Computed values

ωB97X-D3(BJ) run on gaseous PH3, name: phosphine finished: zero-point energy correction = 0.663 eV
r2SCAN+rVV10 run on M-phase (P21/c) Hf0.5Zr0.5O2 (010) film with 6 layers of metal ions and vacuum on both sides, alternately stacked Hf and Zr planes, NH replacing O at a coverage of 1 per 27 Å² cell on each face (remark: not checked against measurements) finished: (d_1,2 − d_bulk)/d_bulk for cation planes numbered from the surface (mean over both sides of the slab) = -8.5 %, (d_2,3 − d_bulk)/d_bulk for cation planes numbered from the surface (mean over both sides of the slab) = 1.8 %, (d_3,4 − d_bulk)/d_bulk for cation planes numbered from the surface (mean over both sides of the slab) = -0.7 %
HSE06 on r2SCAN geometries run on amorphous In-Ga-Zn-O (In:Ga:Zn = 1:1:2), Zn atom (bonded to 4 O; 3.67 Å from the defect) at an O vacancy (charge 0; the missing O was bonded to 1 In and 3 Zn; nearest metals In at 1.6 Å, Zn at 1.8 Å, Zn at 2.3 Å, Zn at 2.4 Å and Ga at 3.6 Å) (remark: such values missed their lab check; a learned potential made the glass) finished: nuclear quadrupole coupling constant C_Q of ⁶⁷Zn = -19.7 MHz
collision-limit rate theory on CCSD(T)//ωB97X-D3(BJ) run on reaction of CuCl with N2H4 to form Cu(NH2NH) and HCl in the gas phase (remark: the same calculation in ωB97M-V missed its lab check on rates; no saddle was found, and the real rate may be far lower; the pair may be trapped as a complex) finished: upper bound on log10 k_HPL at 100 °C (k in cm³/molecule/s) = -28.7, upper bound on log10 k_HPL at 200 °C (k in cm³/molecule/s) = -24.5, upper bound on log10 k_HPL at 300 °C (k in cm³/molecule/s) = -21.7, upper bound on log10 k_HPL at 400 °C (k in cm³/molecule/s) = -19.7
HSE06 run on hydrogen interstitial (H_i) in a-InGaZnO4 quenched at a rate of 3 K/ps, 168-atom cell, configuration 1, Fermi energy at the conduction band edge, ½H2 reference (remark: a learned potential made the glass; not checked against measurements; includes a lasting rearrangement of the glass) finished: formation energy of the charge -1 defect at its most stable site as an OH group with two electrons trapped alongside = 0.24 eV
RPBE//rev-vdW-DF2 run on TaSi2(11-21) surface [#181], outer planes as cut: Si/TaSi/Si/TaSi at depths of 0.0/0.1/1.5/1.6 Å (remark: not checked against measurements) finished: work function φ = 4.25 eV [experiment: TaSi2 (P6222): work function 4.71 eV (298 K)]
HSE06 on r2SCAN geometries run on In-Ga-O in the amorphous phase (In:Ga at. ratio 1:1), Ga atom (bonded to 5 O at 1.86 to 2.22 Å), defect-free quenched configuration #4 (remark: such values missed their lab check; a learned potential made the glass) finished: ⁷¹Ga NMR quadrupolar coupling parameter C_Q = -19.8 MHz
PBEsol run on a 3-atom Ag cluster on bare TiN(111), ending in Ti, lowest form found, unreacted with the surface (remark: the same calculation in r2SCAN+rVV10 missed its lab check; the slab's magnetism may be an artefact) finished: per-atom dissociation energy of the supported cluster into isolated adatoms = 0.12 eV, formation energy per atom with respect to bulk metal = -0.30 eV, E_bind per atom, free-atom reference (positive = stable) = 3.39 eV
transition-state theory with Eckart tunneling on ωB97M-V//ωB97X-D3(BJ) run on the gas-phase reaction Ru(C2H5)Cp(CO)2 + SiH(OSiH3)3 → Ru(Si(OSiH3)3)Cp(CO)2 + C2H6, second reactant: a molecular model of a hydride; surface modeled: silica (remark: not checked against measurements; part of the path wasn't followed, so the barrier may be higher; a far lower saddle may exist) finished: base-10 logarithm of the limiting high-pressure rate constant k∞ in cm³ molecule⁻¹ s⁻¹ at 100 °C = -32.0, base-10 logarithm of the limiting high-pressure rate constant k∞ in cm³ molecule⁻¹ s⁻¹ at 200 °C = -28.6, base-10 logarithm of the limiting high-pressure rate constant k∞ in cm³ molecule⁻¹ s⁻¹ at 300 °C = -26.3, base-10 logarithm of the limiting high-pressure rate constant k∞ in cm³ molecule⁻¹ s⁻¹ at 400 °C = -24.7
ωB97M-V//PBE0-D3(BJ) run on gas-phase reaction In(NMe2) → In + NMe2 (remark: not checked against measurements; spin-orbit coupling is treated only roughly) finished: DH_298 (bond dissociation enthalpy) = 236.3 kJ/mol, reaction free energy at 298 K and 1 bar = 198 kJ/mol, reaction free energy at 500 K and 1 bar = 172 kJ/mol, reaction free energy at 700 K and 1 bar = 147 kJ/mol
r2SCAN+rVV10 run on clean (0001) surface of ruthenium, tetrakis(tert-butoxo)hafnium adsorbed on a full inhibitor layer of butylphosphonic acid (bound by BuPO3H2 → PC4H10O3* + ½ H2; 5.7 per nm²), simulation cell cross-section 1.57 nm² (remark: not checked against measurements; the reference layer relaxed to a lower form) finished: molecular adsorption energy, E(surface + molecule) − E(surface) − E(molecule) = -0.78 eV
CCSD(T)//ωB97X-D3(BJ) run on electron ionization of gaseous SnF(NH2)3 with neutral loss of SnF(NH2)2 to leave NH2⁺ and 2 free electrons (remark: not checked against measurements) finished: thermochemical threshold at 0 K = 14.32 eV
RPBE-D3//r2SCAN+rVV10 run on InCp adsorbed on hydroxylated wurtzite ZnO(0001), with 5.6 bridging OH per nm², coverage 0.92 per nm², intact (remark: not checked against measurements; partly dissociated, with a bond stretched by over 18%; the slab has an unscreened polarization field; a bond of the surface opens) finished: E_ads (negative for stable adsorption) = -1.28 eV
ωB97M-V//PBE0-D3(BJ) run on gas-phase reaction GeCl3(NH2) → GeCl3 + NH2 (remark: not checked against measurements) finished: DH_298 (bond dissociation enthalpy) = 347.5 kJ/mol, reaction free energy at 298 K and 1 bar = 301 kJ/mol, reaction free energy at 500 K and 1 bar = 269 kJ/mol, reaction free energy at 700 K and 1 bar = 237 kJ/mol
r2SCAN run on amorphous In-Ga-Zn-O (In:Ga:Zn = 2:2:1), O atom (bonded to 2 In and 2 Ga; 3.57 Å from the defect) at interstitial H (charge +1; as a hydroxyl; nearest metals Ga at 2.4 Å, In at 2.6 Å, In at 2.7 Å, In at 3.0 Å and Ga at 3.3 Å) (remark: not checked against measurements; a learned potential made the glass; includes a lasting rearrangement of the glass; without the cell's charged background, about 0.2 eV higher per unit of positive charge; with the core hole its sign may differ) finished: initial-state oxygen 1s core-electron binding energy minus its mean value in the film without defects = 0.13 eV, initial-state O 1s core-level shift (CLS) from the same atom's binding energy in the pristine structure = 0.04 eV
transition-state theory on r2SCAN+rVV10 run on amorphous SiO2 with an OH coverage of 4.1 nm⁻², etch step (*O)2Si(OH)2 + H2O(g) + H2O(g) → (*O)Si(OH)3 + *OH + H2O(g) (H2O breaking the Si-O back bond, with a second H2O as the proton's relay), four-coordinate silicon site, initial bond distances to oxygen 1.60, 1.63, 1.64 and 1.64 Å, 1.45 nm² cell (remark: this method missed its lab check on barriers; a higher saddle may lie on the way; one patch of a glass that a learned potential made; one site of one small amorphous model; the surface is metastable, as it has a lower form) finished: log10 of the rate constant (s⁻¹) from the adsorbed state at 25 °C = -8.0, log10 of the rate constant (s⁻¹) from the adsorbed state at 250 °C = -0.5, log10 of the rate constant (s⁻¹) from the adsorbed state at 600 °C = 3.5
ωB97X-D3(BJ) run on gaseous GaMe2(nPr), name: dimethyl(propyl)gallium finished: zero-point energy correction = 4.493 eV
r2SCAN run on amorphous In-Ga-Zn-O (In:Ga:Zn = 5:1:6), O atom (bonded to 2 In and 2 Zn; 3.76 Å from the defect) at an O vacancy holding one H (charge +1; as H on metal; the missing O was bonded to 2 In and 2 Zn; nearest metals Zn at 1.9 Å, In at 2.0 Å, In at 2.2 Å, Zn at 2.4 Å and Zn at 3.0 Å) (remark: not checked against measurements; a learned potential made the glass; without the cell's charged background, about 0.2 eV higher per unit of positive charge; with the core hole its sign may differ) finished: initial-state oxygen 1s core-electron binding energy minus its mean value in the film without defects = 0.13 eV, initial-state O 1s core-level shift (CLS) from the same atom's binding energy in the pristine structure = -0.02 eV
r2SCAN-D4//ωB97X-D3(BJ) run on the gas-phase dissociative electron attachment e⁻ + TaClBr3 → TaClBr2⁻ + Br (remark: not checked against measurements) finished: thermochemical threshold at 0 K = 2.37 eV
r2SCAN+rVV10//rev-vdW-DF2 run on SiH2 adsorbed on Ru/Si-terminated CsCl-type RuSi(110) (remark: the same calculation in rev-vdW-DF2 missed its lab check) finished: formation energy referenced to gas-phase SiH4 and H2 = -0.82 eV
r2SCAN+rVV10 run on porous OSG (SiCOH) network of composition Si27C18O45H54 with three Si atoms for every two methyl groups, one Cl2 molecule, at the TS, bottleneck of one cell, d(center–nearest atom) = 2.44 Å in the unperturbed host, guest–host d_min = 2.81 Å for Cl···H (remark: the glass is a bond-switching model; for the intact gas, which may also react with the glass) finished: total Bader charge of the molecule = 0.01 e, bond distance within the molecule = 1.979 angstrom, maximum host-atom displacement = 0.55 angstrom, glass strain energy = 0.05 eV
harmonic transition-state theory on optB88-vdW//rev-vdW-DF2 run on the reaction cyclo[CH(SiCl)CHCHCHCH]* → cyclo[CH(Si)CHCHCHCH]* + Cl* on Ni/Si-terminated NiSi(010) (axes b < a < c) (remark: the same calculation in rev-vdW-DF2 missed its lab check on barriers) finished: log10 k_fwd (s⁻¹) at 200 °C = 7.8, log10 k_fwd (s⁻¹) at 300 °C = 8.6, log10 k_fwd (s⁻¹) at 400 °C = 9.2
CCSD(T)//ωB97X-D3(BJ) run on ionizing collision of an electron with a free InF(NH2) molecule producing In(NH2) + F⁺ + 2e (remark: not checked against measurements) finished: thermochemical threshold at 0 K = 20.42 eV
r2SCAN on PBEsol geometries run on HfN [Fm-3m], randomly placed Cl atoms on N sites, 12.0 per 100 lattice sites, or 24% of the N sites (remark: the lattice partly rebuilt itself on relaxing; a cell changed shape, which a film might not allow; not fully relaxed) finished: DOS at EF = 0.34 states/(eV atom)